Simulation summary

FeAsO4 [#13] by r²SCAN+U -> bulk modulus B 221 GPa
BaGaSi5 [#62] by DFT-PBEsol -> bulk modulus B 76 GPa
Mg2ZnAs2 [#142] by DFT (r2SCAN) -> bulk modulus B 57 GPa
K2Ge2Se3 [#12] by r²SCAN+rVV10 -> bulk modulus B 27 GPa